First-principles data

With DFT (r2SCAN), we obtain for InGa₄SbP₄ (Cm) (remark: doubtful) an electron effective mass of 0.10 m_e.
Calculations on PbSb2O6-type calcium metaantimonate with mBJ yield an electron effective mass of 0.57 m_e.
With hybrid DFT (HSE06), we obtain for K₃Pr₂YS₆ (C2/m) an electron effective mass of 0.61 m_e.
Calculations on PbZn₃Se₄ (R3m) with PBEsol+D3(BJ) yield an electron effective mass of 0.60 m_e.
Calculations on SrSc2O4 (P21/m) with AM05 (remark: doubtful) yield an electron effective mass of 1.29 m_e.
With DFT (r2SCAN), we obtain for YLu₃O₈ (Cm) an electron effective mass of 4.11 m_e.
With DFT (r2SCAN), we obtain for HfTa2WO10 (P4mm) an electron effective mass of 1.02 m_e.
With DFT (PBEsol), we obtain for BaScF₅ (P4/mmm) an electron effective mass of 3.03 m_e.